DFT results

formula & space group & functional & computed band gap [eV] \\
\hline
Mg3Y2Hf & P4/mmm & DFT (LDA) & 0.0 \\
Cd$_3$Zn$_3$S$_5$Se & P3m1, #156 & PBE0 & 3.0 \\